Compound & Symmetry & Theory & Result \\
\hline
Sc-Hf-Ga compound Sc$_4$HfGa$_5$ & P4/mmm, #123 & DFT-r2SCAN & formation energy -0.59 eV/atom \\
CsSb2S4 & P-1 & r2SCAN+rVV10 & elastic constant (C11) 28.3 GPa; elastic constant (C12) 14.6 GPa; elastic constant (C13) 14.7 GPa; elastic constant (C22) 54.6 GPa; elastic constant (C23) 19.4 GPa; elastic constant (C33) 39.8 GPa \\